Calculated properties

At the PET-MAD-S 1.6 (machine-learned potential) level, ScInN2 (space group P4/mmm) (+3.6% shear strain between [001] and [110]) shows an E_strain of 6.617 meV atom⁻¹ and a shear stress σs of 4.883 GPa.
At the r2SCAN meta-GGA level, SnSi3 (tin silicide) (space group Fmm2, #42) (ε_biax = +0.5% in the (001) plane) shows an E_strain of 0.515 meV atom⁻¹ and an average in-plane stress (tensile positive) of 0.668 GPa.
At the PBE+D3(BJ) level, CdCl2 (cadmium chloride) (space group R-3m, #166) (ε_biax = -1.2% in the (0001) plane) shows an E_strain of 1.877 meV atom⁻¹ and an average in-plane stress (tensile positive) of -0.814 GPa.
At the Vashishta (force field) level, 3C-silicon carbide (shear strain of +3.6% between the [001] and [110] directions) shows an E_strain of 5.718 meV atom⁻¹ and a shear stress σs of 4.907 GPa.
According to DFT (PBEsol), rhombohedral aluminum carbide (space group R-3m, #166) (+2.25% [0001] uniaxial strain, lateral dimensions fixed) has an E_strain of 6.333 meV atom⁻¹ and a uniaxial tensile stress (negative in compression) of 7.808 GPa.
At the DFT (PBE) level, HfSiC2 (space group P-4m2) (-2% uniaxial strain along [100]) shows an E_strain of 4.703 meV atom⁻¹ and a uniaxial tensile stress (negative in compression) of -5.360 GPa.
According to PET-MAD-S 1.6 (machine-learned potential), NaCl-type sodium bromide (ε_biax = -1% in the (110) plane) has an E_strain of 0.750 meV atom⁻¹ and an average in-plane stress (tensile positive) of -0.458 GPa.
According to MACE-MPA-0 (machine-learned potential), LiAlSi (lithium aluminum silicide) (space group F-43m, #216) (ε_biax = -1% in the (110) plane) has an E_strain of 1.474 meV atom⁻¹ and an average in-plane stress (tensile positive) of -1.395 GPa.
According to PET-OMat-S (machine-learned potential), alpha-Sn (space group Fd-3m) (+2% uniaxial strain along [111], other dimensions held) has an E_strain of 2.757 meV atom⁻¹ and a uniaxial tensile stress (negative in compression) of 1.211 GPa.
At the rigid-ion Morse (force field) level, MgO (magnesium oxide) (shear strain of +6.75% between the [001] and [110] directions) shows an E_strain of 14.26 meV atom⁻¹ and a shear stress σs of 7.112 GPa.
According to EAM (force field), γ-TiCu (space group P4/nmm, #129) (ε_biax = +3% in the (001) plane) has an E_strain of 5.721 meV atom⁻¹ and an average in-plane stress (tensile positive) of 1.946 GPa.
According to CHGNet 0.3.0 (machine-learned potential), InP (indium phosphide) (-1.5% uniaxial strain parallel to [001]) has an E_strain of 0.425 meV atom⁻¹ and a uniaxial tensile stress (negative in compression) of -0.197 GPa.
According to DFT (PBE), zinc-blende ZnSe (space group F-43m) (+2% uniaxial strain along [111], other dimensions held) has an E_strain of 3.659 meV atom⁻¹ and a uniaxial tensile stress (negative in compression) of 1.937 GPa.
According to MACE-MPA-0 (machine-learned potential), rock salt lanthanum monotelluride (ε_biax = -1.5% in the (111) plane) has an E_strain of 2.381 meV atom⁻¹ and an average in-plane stress (tensile positive) of -0.741 GPa.
At the MACE-MPA-0 (machine-learned potential) level, body-centered cubic vanadium (biaxially strained by +1.5% in the (110) plane, cell otherwise fixed) shows an E_strain of 6.668 meV atom⁻¹ and an average in-plane stress (tensile positive) of 5.157 GPa.
According to PET-OMAD-S (machine-learned potential), ZnSiN2 (zinc silicon nitride) (space group R-3m, #166) (biaxially strained by +1.6% in the (0001) plane, cell otherwise fixed) has an E_strain of 9.329 meV atom⁻¹ and an average in-plane stress (tensile positive) of 10.67 GPa.